ωB97X-D3(BJ) predicts that gaseous MoCl2(CO)⁺ (quartet, cation of: carbonyldichloromolybdenum) has a Hirshfeld charge on the Mo atom of 0.82 e, a Hirshfeld charge on each Cl atom of -0.03 e, a Hirshfeld charge on the carbonyl ligand of 0.25 e, a Hirshfeld spin population on the Mo atom of 2.47, a Hirshfeld spin population on each Cl atom of 0.18 and a Hirshfeld spin population on the carbonyl ligand of 0.18.